First-principles data

Within r²SCAN, the Cu3Au2 (121) surface in P4/m, No. 83 is found to have a work function of 4.94 eV.
the TiN (100) surface was studied in r²SCAN (remark: on (100), next to N and Ti), where its barrier to splitting adsorbed H2 in r2SCAN equals 0.90 eV, its barrier to splitting gaseous H2 in r2SCAN equals 0.82 eV, its energy of H2's fragments side by side in r2SCAN equals 0.74 eV and its transition-state energy for splitting H2 in r2SCAN equals 0.82 eV.
Interstitial F in ScFeB4 in Pbam was studied in r²SCAN, where its binding energy of one added F atom equals -1.22 eV, its volume that one added F atom takes up equals 19.7 Å³ and its change of the cell's net moment with one F atom added equals 7.89 μB.
Within r²SCAN, a neutral niobium vacancy in R-Nb2O5 is found to have a change of the net moment by a vacancy of 1 μB.